Calculated properties

Compound  System  Functional  Remark  Result
reaction of [NbO(C₃H₂O₄)(OH)(H₂O)₂] with C₃H₄O₄ in water to give [NbO(C₃H₂O₄)(C₃H₃O₄)(H₂O)₂] and H₂O  ligand, in any protonation state: malonate  r2SCAN-D4/SMD//B3LYP-D4 with no outer waters  not checked against measurements, and ωB97M-V/SMD's mean absolute error on binding constants is 9.3 log units  log K at 25 °C 1.5
amorphous In-Ga oxide (In:Ga = 1:1)  In atom (bonded to 6 O at 2.12 to 2.33 Å), defect-free, quenched sample 6  r2SCAN with semicore states  such values missed their lab check, which had only other elements; a learned potential made the glass; the sign means little, as η is near 1  C_Q(¹¹⁵In) 165 MHz
dimerized Si₀.₅Ge₀.₅(100)-(2×1) with all dimer atoms singly capped by chlorine  etch step (*Si)GeCl3 + H(g) → *Si• + GeHCl3(g) (H• breaking the last Ge-Si back bond, from the Ge side; once the site has reacted with 2 Cl2), at a site with one Ge that starts bonded to Cl at 2.18, Cl at 2.18, Cl at 2.20, Cl at 2.77 and Si at 2.53 Å, whose 2.53 Å bond breaks, 1.22 nm² cell  r2SCAN+rVV10  includes the strain of a crowded layer; may include the relief of strain in an etched pit; one random arrangement of the alloy; other bonds change too  ZPVE term in ΔEr (sep. reactants → sep. products) 0.20 eV
amorphous SiO₂ with a surface OH density of 4.1 nm⁻²  etch step (*O)SiF3 + HCl(g) + NH3(g) → *OH + NH3(g) + SiClF3(g) (HCl breaking the last Si-O back bond, with NH3 as the proton's relay; once the site has reacted with 2 HF), at the Si atom initially coordinated to three F at 1.56, 1.57 and 1.57 Å and one O at 1.60 Å, breaking the 1.60 Å bond, 1.45 nm² supercell  rev-vdW-DF2//r2SCAN+rVV10  r2SCAN+rVV10 missed its lab check on barriers; a barrierless path may exist; a higher saddle may lie on the way; a proton is already shared or passed in the adsorbed state; one patch of a glass that a learned potential made; one site of one small amorphous model; the saddle covers only a later part of the step; the surface is metastable, as it has a lower form  forward barrier from the adsorbed state 1.21 eV; overall barrier height (greatest energy of any state above any preceding one, desorption steps included) 1.94 eV